formula, symmetry, system, theory, remark, transverse speed of sound in a polycrystal [km/s], elastic Debye temperature [K]
BaLi2GeS4, I-42m, -, GGA-PBEsol, -, 2.581, 306.6
IrCoPbO6, P-31m, -, MACE-MPA-0 (machine-learned potential), -, 1.985, 284.6
Sc-Zn-Al compound Sc2ZnAl, "P4/mmm, #123", -, HSE12, -, 3.754, 463.8
TaGe (tantalum germanide), "Immm, #71", -, r2SCAN meta-GGA, -, 2.603, 334.0
Nb-Co-Ni-Cu compound NbCoNiCu, "Pmmm, #47", -, GGA-PBEsol, -, 2.404, 351.5
Mn2Co3Si, P63/mmc, on the lattice of Ti2Co3Si, r2SCAN meta-GGA, -, 3.170, 460.0
Ca-La-Al-Sn compound CaLaAlSn, "Amm2, #38", using the CaLaGaSn cell parameters, r2SCAN meta-GGA, -, 2.588, 277.5
W-Co compound WCo4, "I4/m, #87", -, GGA-PBEsol, -, 3.162, 470.5
Co2SrGeP, "Fmm2, #42", Fmm2 ordering, MACE-MPA-0 (machine-learned potential), -, 2.419, 309.7
LiC2S2, C2/m, -, GGA-PBEsol, -, 1.913, 244.6
NpPd2Si2 (neptunium palladium silicide), "I4/mmm, #139", -, GGA-PBEsol, not the ground state, 2.291, 300.7
CdGePAs, "Pc, #7", -, PET-OMAD-S (machine-learned potential), -, 2.418, 280.9